{"formula": "IrPtSi2", "sg": "P21/m, monoclinic", "xc": "GGA-PBEsol", "enthalpy of formation [eV atom⁻¹]": -0.79}
{"formula": "rock salt LaAs(0 0 1) slab", "case": "film 6.2 angstroms in thickness", "xc": "PBE+SOC", "vacuum work function [eV]": 3.54}
{"formula": "HgZnS2", "sg": "P3m1", "case": "neutral Hg vacancy, 36-atom cell", "xc": "DFT-LDA", "remark": "doubtful", "total magnetic moment per cell [μ_B]": 0.262, "maximum local spin moment [μ_B]": 0.035}
{"formula": "Mg2GeSiN4", "sg": "Pc, monoclinic", "xc": "MACE-MPA-0 (machine-learned potential)", "Hill-averaged shear modulus GH [GPa]": 92.41, "Hill Young's modulus EH [GPa]": 231.5}
{"formula": "Pt5CdAs", "sg": "P4/mmm, tetragonal", "case": "Si substituting for As, site fraction 1/4", "xc": "GGA-PBE", "substitutional energy [eV]": -1.24}
{"formula": "ScFeCl6", "sg": "R3, rhombohedral", "xc": "DFT-LDA", "V/N [A^3/atom]": 22.0}
{"formula": "MnP-type CoAs(0 1 0) slab", "case": "film 5.1 angstroms in thickness", "xc": "GGA-PBEsol", "DOS near EF (about ±0.4 eV) [states/eV per atom]": 0.930}
{"formula": "CuAu-type NiPt(1 1 0) slab", "case": "film 9.5 angstroms in thickness", "experiment": "bulk Pt0.5Ni0.5 (alloy, disordered fcc, Fm-3m): band gap = 0 eV (a metal, no gap)", "xc": "vdW-DF-cx", "calculated band gap [eV]": 0.00}
{"formula": "PdSe2", "sg": "Pa-3", "xc": "WC", "DOS near EF (about ±0.4 eV) [states/eV per atom]": 0.555}
{"formula": "Ge3N4", "sg": "P31c", "case": "C substituting for N (site 3 of 4), 1 in 16", "xc": "r2SCAN+rVV10", "maximum local spin moment [μ_B]": 0.421}
{"formula": "TeO3(11-20) slab", "sg": "R-3c, rhombohedral", "case": "film 10.1 angstroms in thickness", "xc": "GGA-PBE", "IP [eV]": 8.63}
{"formula": "ordered Ge0.5Si0.5O2(1 0 0) slab", "sg": "Pmn21, orthorhombic", "case": "film 4.2 angstroms in thickness", "xc": "GGA-PBEsol", "mean distance to the closest neighbouring atom [Å]": 1.688, "slab thickness between the outermost nuclei [Å]": 4.825, "smallest interatomic separation [Å]": 1.526}